CdHClF₂ [P2₁/m] was studied in r2SCAN+rVV10, where its energy separation between the two highest valence bands equals 0.00 eV.